Calculated properties

Task: estimate the r2SCAN meta-GGA result for PtTe2/AlN(000-1).
Answer: interfacial energy σ 1.95 J m⁻²

Q: What does HSE06 hybrid DFT give for InP(110) deposited on InGaP2(112) [zincblende (110)], fit 2 (remark: not checked against measurements)?
A: The valence band offset Ev(InP) − Ev(InGaP2) is 0.04 eV and the conduction band offset Ec(InP) − Ec(InGaP2) is -0.36 eV.

Task: estimate the r2SCAN+rVV10 result for P21/m Nb2Se3(10-1) on Pbcn Rh2O3(001) (remark: this method failed a lab check: work of separation).
Answer: ideal work of separation 1.29 J m⁻²

Q: What does r2SCAN with HSE06 band edges give for Eu/AlN(0001) (remark: this method failed its lab check)?
A: The Schottky barrier to the conduction band is 1.43 eV and the Schottky barrier to the valence band is 4.18 eV.

Task: estimate the r2SCAN with HSE06 band edges result for NbSi2/GaSb(110) (remark: this method failed a lab check: a barrier's change between two contacts on one III–V crystal; this method failed a lab check: a barrier's change between two nitrides or other such compounds on Si or Ge).
Answer: Schottky barrier to the conduction band 0.42 eV and Schottky barrier to the valence band 0.12 eV

Q: What does r2SCAN+rVV10 with HSE06 band edges give for P-4m2 AlInP2(100) [zincblende (110)] on P63/mmc InSe(0001)?
A: The valence band offset Ev(AlInP2) − Ev(InSe) is -0.07 eV and the conduction band offset Ec(AlInP2) − Ec(InSe) is 1.00 eV.

Task: estimate the r2SCAN+rVV10 result for ThOSe(001) grown on AuBr(001).
Answer: ideal work of separation 0.33 J m⁻², shortest distance across the interface 3.61 angstrom and interface dipole 0.94 eV

Q: What does r2SCAN with HSE06 band edges give for crystalline HfAlN2/amorphous HfO2, with 7 O/nm² at the interface (remark: a learned potential made the glass; doubtful)?
A: The Schottky barrier to the valence band is 2.573 eV.

Task: estimate the r2SCAN meta-GGA result for V3B2 on AlAs(001).
Answer: interfacial energy σ 1.28 J m⁻²

Task: estimate the r2SCAN+rVV10 result for CuTe(001) grown on BaWO4(001) (remark: this method failed a lab check: work of separation).
Answer: ideal work of separation 0.30 J m⁻²

Task: estimate the r2SCAN meta-GGA result for amorphous SiO2/largely crystalline HfO2 with an oxide layer of 50% Nb and 50% Zr (remark: a learned potential made the glass).
Answer: ΔVth -0.132 V, added stack thickness Δt 2.991 angstrom and (E − E_crystalline oxide) per cation 0.198 eV

Q: What does r2SCAN+rVV10 give for Er(0001) grown on AlN(0001)A?
A: The shortest distance across the interface is 2.23 angstrom and the interface dipole is 0.32 eV.

Task: estimate the r2SCAN+rVV10 result for a Pt(111) coating on NiGe(111) (MnP structure) (remark: this method failed its lab check).
Answer: ideal work of separation 3.71 J m⁻² and work of adhesion (lesser of the work of separation and twice the metal surface energy) 3.71 J m⁻²

Task: estimate the r2SCAN with HSE06 band edges result for In on InGaP2(110) (remark: this method failed a lab check: a barrier's change between two contacts on one III–V crystal; this method failed a lab check: a barrier's change between two nitrides or other such compounds on Si or Ge).
Answer: Schottky barrier to the conduction band 1.01 eV and Schottky barrier to the valence band 0.72 eV

Q: What does r2SCAN meta-GGA give for largely disordered LaW/amorphous Al2O3, with 2 O/nm² at the interface (remark: a learned potential made the glass)?
A: The work function Φ of the detached electrode is 2.628 eV and the unrelaxed work of separation is 3.590 J m⁻².

Task: estimate the r2SCAN with HSE06 band edges result for NiSi2/Si(001), with Ge segregation (remark: this method failed its lab check).
Answer: Schottky barrier to the conduction band 0.25 eV and Schottky barrier to the valence band 0.87 eV